DFT results

r2SCAN predicts that Al1 La2 Ni4 P3 (P-4m2, tetragonal) has a unit-cell parameter a of 4.024 angstrom and a lattice parameter c of 9.650 angstrom.
r2SCAN+D3(BJ) gives the (11-20) surface of LaAlWO6 (P312) (10.1 Å film) a VBM depth below vacuum of 7.3 eV.